crystal & space group & theory & remark & E$_{f}$ [eV atom⁻¹] \\
\hline
TiCu2Al & P4/mmm & SevenNet-l3i5 (machine-learned potential) & - & -0.22 \\
L12 MnNi$_{3}$ & Pm$\bar{3}$m, No. 221 & DFT-HSE06 & - & -0.25 \\
rhombohedral Ga$_{5}$P$_{2}$AsSb$_{2}$ & R3m, No. 160 & MACE-MPA-0 (machine-learned potential) & - & -0.25 \\
MgY2SnO6 & R-3 & DFT (LDA) & - & -3.11 \\
trigonal YHf$_{2}$N$_{3}$ & P$\bar{3}$m1, No. 164 & SevenNet-0 (machine-learned potential) & - & -1.78 \\
trigonal SrCdSbH & P3m1, No. 156 & DFT-HSE06 & - & -0.60 \\
rhombohedral AgSn$_{2}$Sb & R3m, No. 160 & BEEF-vdW & doubtful: it includes the strain energy of another functional's geometry & 0.13 \\
tetragonal SrNiSnN & P4/nmm, No. 129 & OFR2 & doubtful: it includes the strain energy of another functional's geometry & -0.49 \\
hexagonal Hf$_{4}$AlN$_{2}$Te & P$\bar{6}$m2, No. 187 & DFT (LDA) & doubtful: it includes the strain energy of another functional's geometry & -1.35 \\
monoclinic ZrTaC & C2/m, No. 12 & DFT-HSE06 & - & -0.68 \\
trigonal Sn$_{2}$Mo$_{2}$SSe$_{7}$ & P3m1, No. 156 & rMS-RPBEl & doubtful: it includes the strain energy of another functional's geometry & -0.17 \\
CaAu2F8 & C2/m & BEEF-vdW & - & -1.95 \\
monoclinic Y$_{4}$SiGe$_{3}$ & Cm, No. 8 & GAM & - & -0.62 \\
half-Heusler TiRhBi & - & DFT-HSE06 & doubtful: it includes the strain energy of another functional's geometry & -0.73 \\
rhombohedral In$_{2}$B$_{5}$P$_{3}$As$_{4}$ & R3m, No. 160 & DFT-HSE06 & doubtful: it includes the strain energy of another functional's geometry & 0.04 \\
tetragonal Ta$_{10}$CoRh & I4/mmm, No. 139 & PET-OMat-S (machine-learned potential) & - & -0.11 \\
tetragonal YHfAl & P4/nmm, No. 129 & optB88-vdW & - & -0.27 \\
hexagonal Hf$_{2}$ZrRuN$_{4}$ & P$\bar{6}$m2, No. 187 & TM & - & -1.06 \\
tetragonal MgScNO & P4/mmm, No. 123 & DFT (LDA) & - & -2.61 \\
monoclinic Ag$_{4}$HfTe$_{3}$S & Cm, No. 8 & DFT (LDA) & doubtful: it includes the strain energy of another functional's geometry & -0.27 \\
tetragonal Hf$_{2}$Au$_{3}$Cu & P4mm, No. 99 & r²SCAN+D3(BJ) & - & -0.48 \\
hexagonal Ba$_{4}$CuAu$_{3}$ & P$\bar{6}$m2, No. 187 & r²SCAN+SOC & - & -0.54 \\
orthorhombic Ba$_{2}$SnF$_{6}$ & Immm, No. 71 & SevenNet-0 (machine-learned potential) & - & -3.30 \\
hexagonal CaPtGa & P6$_{3}$/mmc, No. 194 & DFT-HSE06 & doubtful: it includes the strain energy of another functional's geometry & -0.91 \\